Calculated properties

hexagonal Au2Gd (P6/mmm), at 3 GPa
functional: GGA-PBEsol
density of states within about 0.2 eV of the Fermi level: 0.814 states/eV per atom
spin polarisation near the Fermi level: -17.18 %
shear modulus (Hill average): 25.97 GPa
Young's modulus (Hill average): 72.21 GPa
elastic constant C11: 199.8 GPa
elastic constant C12: 164.0 GPa

hexagonal AuNiSn2 (P-6m2)
functional: LDA
density of states within about 0.2 eV of the Fermi level: 0.430 states/eV per atom

trigonal CoFe3Pd2 (P3m1), on the lattice of Fe3CoMn2
functional: GGA-PBEsol
density of states within about 0.2 eV of the Fermi level: 1.325 states/eV per atom
spin polarisation near the Fermi level: 10.15 %
largest spin moment on one atom: 1.792 μB

trigonal Re2SSe2Te (P3m1)
functional: LDA
density of states within about 0.2 eV of the Fermi level: 0.793 states/eV per atom